We ran DFT-LDA on SnSiGe2 (space group P63mc, #186) and found that its density of states within about 0.2 eV of the Fermi level is 0.047 states/eV per atom.
We ran AM05 on Ca6SnBiN2 (space group Fm-3m, #225) and found that its density of states within about 0.2 eV of the Fermi level is 0.462 states/eV per atom.
When TiBiRu2O6 (space group R3, #146) is calculated with DFT (PBEsol), the density of states within about 0.2 eV of the Fermi level is 0.520 states/eV per atom, the spin polarisation near the Fermi level is -69.91 % and the largest spin moment on one atom is 0.524 μB.
We ran PBE+D3(BJ) on Li3N-type sodium nitride (remark: doubtful) and found that its density of states within about 0.2 eV of the Fermi level is 0.089 states/eV per atom.
We ran r2SCAN meta-GGA on CuIn2GeO6 (space group P-6m2) (-1.2% biaxial strain in the (0001) plane) and found that its density of states within about 0.2 eV of the Fermi level is 0.083 states/eV per atom, its spin polarisation near the Fermi level is -43.47 %, its largest spin moment on one atom is 0.755 μB, its energy relative to the unstrained cell is 2.541 meV/atom and its mean in-plane stress, positive in tension is -2.792 GPa.
We ran DFT-LDA on B2 MgEr and found that its density of states within about 0.2 eV of the Fermi level is 6.018 states/eV per atom, its mean Fermi velocity is 0.580 10⁵ m/s, its spin polarisation near the Fermi level is -85.67 % and its largest spin moment on one atom is 2.340 μB.
We ran TPSS on Hf4PtZn (space group C2/m) and found that its density of states within about 0.2 eV of the Fermi level is 0.630 states/eV per atom.
We ran DFT-LDA on Al2B3Sb5 (space group R3m, #160) and found that its density of states within about 0.2 eV of the Fermi level is 0.066 states/eV per atom.